First-principles data

Cu2ICl (P-4m2) by PET-OMAD-S (machine-learned potential) (remark: doubtful: the cell and its end members may not have kept one structure) → E_mix (ref. CuI and CuCl, both F-43m) 26.20 meV/atom